Calculated properties

monoclinic Sn4Se5S3 in Cm, neutral antisite S on the Sn sublattice (S_Sn) (next to 1 S and 5 Se), 24-atom supercell, referenced to the pure elements by r2SCAN -> formation energy 2.78 eV
monoclinic SiGe in C2/m, (001) face, 13.4-Å-thick slab passivated with hydrogen by PBEsol -> ionization energy 4.67 eV
orthorhombic ZnCdMg2O4 in Amm2, (010) face, d_slab = 4.0 Å by r2SCAN -> work function 4.87 eV
rhombohedral GaInAl2O6 in R3, Mo substituting for Al (Mo_Al) (site 2 of 2), substituted fraction x = 1/8 by AM05 -> net spin moment of the cell 3 μB, largest spin moment on one atom 2.401 μB